First-principles data

Compound  Space group  Case  Functional  Remark  ⁶⁹Ga principal hyperfine coupling constant (smallest in magnitude) [MHz]  Middle principal value of A(⁶⁹Ga) by magnitude [MHz]  Largest-magnitude principal value of the ⁶⁹Ga hyperfine tensor [MHz]
β-gallium(III) oxide  C2/m  Al_Ga–Zn_Ga complex, charge 0, spin 1/2, on the Ga site with 4 O at a mean 1.84 Å and the Ga site with 6 O at a mean 2.00 Å, about C1 symmetry, nucleus: Ga with 4 O at 1.83 to 1.86 Å, 3.22 Å from the atom with the most spin  HSE06  the isotropic part lacks core polarization  -21.3  -22.9  -23.2
wurtzite GaN  P63mc  Mn on Ga's site next to interstitial N, charge -1, spin 2, about Cs symmetry, nucleus: Ga with 4 N at 1.92 to 1.96 Å, 3.19 Å from the atom with the most spin, mean of 2 alike  HSE06  the isotropic part lacks core polarization  10.3  11.0  12.9